Calculated properties

With r2SCAN, we obtain for the (211) surface of Al2WN4 (I-42d) (remark: may be polar) a γ_surf of 2.44 J/m2.